With PBE, we obtain for the (10-10) surface of Zn3Si2GeN6 (P31m) (9.4 Å film) an electron affinity of 4.43 eV.

With PBEsol, we obtain for the (001) surface of C49 TiSi2 (Cmcm) (5.3 Å film) a surface energy of 1.95 J/m2.

Calculations on a zinc substitutional on aluminum (Zn_Al) in rhombohedral ordered In1.5Al0.5O3 (R3, #146) (sublattice concentration 1/4) with PBEsol yield a net spin moment of the cell of 1 μB and a largest spin moment on one atom of 0.126 μB.

With PBE, we obtain for orthorhombic MnVO4 (100) (Pmn21, #31) (4.3 Å thin film) a largest spin moment on one atom of 3.035 μB.

With PBEsol, we obtain for monoclinic ordered Zr0.5Ti0.5Si (P21/m, #11) a density of states within about 0.2 eV of the Fermi level of 0.291 states/eV per atom.

With PBE+D3(BJ), we obtain for a sheet of WMoSe3Te (Pmn21) (2 layers) a cleavage energy of 0.61 J/m2.

Calculations on Sn substituting for Mo (next to 3 S and 3 Se) in Mo2SSe3 (P-3m1) (1 in 12) with HSEsol (remark: doubtful: the moment doesn't fit the electron count, so bands are partly filled on this k-mesh) yield a theoretical gap between filled and empty levels of 0.000 eV, a net spin moment of the cell of 0.501 μB and a largest spin moment on one atom of 0.250 μB.

With SevenNet-0+D3(BJ) (machine-learned potential), we obtain for orthorhombic Mg2ZnO3 (001) (Immm, #71) (9.1 Å thin film) a surface energy of 2.51 J/m2.

With r²SCAN, we obtain for neutral interstitial hydrogen (H_i) in tetragonal ordered W0.25Mo0.75 (P4/mmm, #123) (32-atom host supercell, W-rich regime) (remark: doubtful: it includes the strain energy of another functional's geometry) a defect formation energy of 0.77 eV.

With SevenNet-l3i5+D3(BJ) (machine-learned potential), we obtain for P substituting for O in antiperovskite Ca3PbO (Pm-3m) (1 in 7) a substitution energy of 4.80 eV.

Calculations on tetragonal BaCaSn2O6 (I-42m, #121) with PBEsol (remark: doubtful) yield a volume of 13.3 Å³/atom.

With PBE, we obtain for cubic MoRu3 (Fm-3m, #225) a volume of 14.7 Å³/atom.